According to MACE-MPA-0 (machine-learned potential), WCrGe2Si2 (Amm2, no. 38) has a bulk modulus of 171 GPa. At the PBEsol level, GeSb (Fm-3m) shows a bulk modulus of 71 GPa. According to PBE, Li4H3O3I (P21/m, no. 11) has a bulk modulus of 19 GPa. At the MACE-MPA-0 (machine-learned potential) level, Mg2HfSiO6 (R3, no. 146) shows a bulk modulus of 148 GPa. At the AM05 level, LaHgAl3 (I4mm, no. 107) shows a bulk modulus of 83 GPa. According to SevenNet-l3i5+D3(BJ) (machine-learned potential), Sr2ZrTiO6 (Amm2) has a bulk modulus of 134 GPa. At the PET-MAD-S 1.6 (machine-learned potential) level, PdAuSn8 (C222, no. 21) shows a bulk modulus of 54 GPa. At the PBEsol level, BHfN2Cl (I-4m2) shows a bulk modulus of 152 GPa. At the PET-OMat-S (machine-learned potential) level, ScGaAl2N4 (P-42m, no. 111) shows a bulk modulus of 166 GPa. At the PET-OMat-S (machine-learned potential) level, SnO (tin monoxide) (Fm-3m, no. 225) shows a bulk modulus of 100 GPa. Experimentally, SnO (P4/nmm) has a bulk modulus of 35 GPa. According to Stillinger-Weber (force field), Cd3HgZn2Te6 (Cm, no. 8) has a bulk modulus of 46 GPa. According to revPBE, RuO2 (ruthenium(IV) oxide) (Pa-3, no. 205) has a bulk modulus of 270 GPa. Experimentally, RuO2 (Pa-3) has a bulk modulus of 399 GPa (cubic Pa-3). According to PET-OMat-S (machine-learned potential), GaAlPSb (Pmm2, no. 25) has a bulk modulus of 59 GPa. According to PET-OMat-S (machine-learned potential), Ga6AlSb7 (R3m, no. 160) has a bulk modulus of 46 GPa. At the r2SCAN level, C11b molybdenum disilicide shows a bulk modulus of 219 GPa. In experiments on it, the bulk modulus is 193.5 GPa (tetragonal, sample density 6.041 g/cm3, about 97% dense). According to PBEsol+D3(BJ), AsAlO3 (R3m, no. 160) has a bulk modulus of 119 GPa. At the LDA level, GeSSe (P3m1, no. 156) shows a bulk modulus of 43 GPa. At the PET-OMat-S (machine-learned potential) level, Cd7Se2Te5 (R3m, no. 160) shows a bulk modulus of 37 GPa. At the rVV10 level, α-germanium monosulfide shows a bulk modulus of 31 GPa. When GeS (Pnma) is measured, the bulk modulus is 40.7 GPa (alpha-SnS type). According to PBEsol, HfZrN2 (P4/mmm, no. 123) has a bulk modulus of 278 GPa. At the SevenNet-l3i5 (machine-learned potential) level, Ta2Nb3N5 (C2/m, no. 12) shows a bulk modulus of 277 GPa. At the MACE-MPA-0 (machine-learned potential) level, HfVNb2N4 (Pmm2) shows a bulk modulus of 253 GPa. At the Stillinger-Weber (force field) level, Zn3S2Te (P3m1, no. 156) shows a bulk modulus of 106 GPa. At the SevenNet-0 (machine-learned potential) level, ThWB4 (Cmmm) shows a bulk modulus of 190 GPa.